First-principles data

According to DFT-r2SCAN, ScIrIn (#62) has a density of 10.06 g/cm³, an energy above competing phases of 54 meV/atom, a cohesive energy of 5.24 eV/atom and a states at Fermi level of 0.51 per eV per atom.
According to r2SCAN+rVV10, CeZrSb (#139) has a density of 7.19 g/cm³, an energy above competing phases of 34 meV/atom, a cohesive energy of 5.26 eV/atom and a states at Fermi level of 0.81 per eV per atom.
According to r2SCAN+rVV10, CsCe2As3 (P-3m1) has a density of 5.66 g/cm³ and a cohesive energy of 4.31 eV/atom.
According to DFT-r2SCAN, GaAlO₃ (#33) has a density of 5.04 g/cm³, an energy above competing phases of 20 meV/atom and a cohesive energy of 5.67 eV/atom.
According to r2SCAN+rVV10, Ca3O2(OH)2 (R-3m) has a density of 2.92 g/cm³, an energy above competing phases of 12 meV/atom and a cohesive energy of 5.11 eV/atom.
According to DFT-r2SCAN, UCoGa5 (P4/mmm) has a density of 8.93 g/cm³, an energy above competing phases of -29 meV/atom, a cohesive energy of 3.86 eV/atom and a states at Fermi level of 0.46 per eV per atom. In experiments on it, the density is 8.88 g/cm³ (HoGa5Co type, single crystal, X-ray density, X-ray diffraction).
According to DFT-PBE, LaSb₂ (#139) has a density of 6.13 g/cm³, an energy above competing phases of 154 meV/atom, a cohesive energy of 3.93 eV/atom and a states at Fermi level of 0.49 per eV per atom.
According to r2SCAN+rVV10, KAcRh₄As₄ (#12) has a density of 8.03 g/cm³, an energy above competing phases of 45 meV/atom, a cohesive energy of 4.84 eV/atom and a states at Fermi level of 0.46 per eV per atom.